{"compound": "monoclinic InGa₄AlN₆(010) surface", "space_group": "Cm", "system": "14.7 Å film", "method": "CHGNet 0.3.0+D3(BJ) (machine-learned potential)", "surface formation energy [J/m²]": 1.35}